{"formula": "As on Ga's site near the interface of Al2O3 on cation-terminated In0.5Ga0.5As(001)", "case": "3.1 Å into the In0.5Ga0.5As from interface 1, the upper cation-terminated (001) face of In0.5Ga0.5As against Al2O3, at a site bonded to 4 As", "xc": "r²SCAN", "remark": "one site in one model; shallow levels aren't counted", "stable charge across the gap of In0.5Ga0.5As [e]": 1}